Computed values

When SrScAgTe3 (P2_1/m, monoclinic) is calculated with DFT-HSE06, the minimum distance between any two atoms is 2.789 Å. When Sr3RuC4 (C2/m, monoclinic) is calculated with DFT-r2SCAN, the minimum distance between any two atoms is 1.289 Å.